* AlAsInSb [R3m, No. 160], Ga dopant on an Al site (Ga_Al), 1 in 7: TPSS (remark: doubtful: it includes the strain energy of another functional's geometry) substitution energy 0.1 eV